DFT results

Crystal & Symmetry & Case & Functional & Remark & Thermoelectric power (TEP) at 600 K with doping of 1e+18 per cubic centimetre [uV/K] & Thermoelectric power (TEP) at 600 K with doping of 1e+19 per cubic centimetre [uV/K] & Thermoelectric power (TEP) at 600 K with doping of 1e+20 per cubic centimetre [uV/K] & Thermoelectric power (TEP) at 600 K with doping of 1e+21 per cubic centimetre [uV/K] \\
\hline
Fe2TiSi & Fm-3m & holes & r2SCAN with spin–orbit coupling & The undoped crystal's own electrons and holes change the coefficient by 10 μV/K or more up to 10¹⁸ per cm³ at 600 K and up to 10¹⁹ at 900 K, and the second set's often at heavier doping and lower temperature too. Those values hang on the gap, and on giving electrons and holes the same relaxation time & 590 & 424 & 237 & 113 \\
Ag6Mo2O7ClF3 & P3m1 & holes & HSE06 with spin–orbit coupling & - & 717 & 518 & 321 & 128 \\